1. adsorbed SiCl3OH splitting into adsorbed SiCl3 and OH on tetragonal MoSi2(110) with Mo/Si termination: harmonic transition-state theory on r²SCAN+rVV10//rev-vdW-DF2 (remark: the same calculation in rev-vdW-DF2 missed its lab check on barriers) log10 of the forward rate coefficient in s⁻¹ at 200 °C 2.4, log10 of the forward rate coefficient in s⁻¹ at 300 °C 4.1, log10 of the forward rate coefficient in s⁻¹ at 400 °C 5.3, lg(k_rev/s⁻¹) at 300 °C, site-normalised, unit coverages 6.5, common logarithm of the reaction probability per molecule striking the surface from the gas at 300 °C -0.1